DFT results

[DFT-HSE06] Ca-Pd-Cu compound CaPdCu4 [F-43m], with the lattice vectors of CaPdAg4: lowest optical phonon at the zone centre (negative if imaginary) = -54.08 cm⁻¹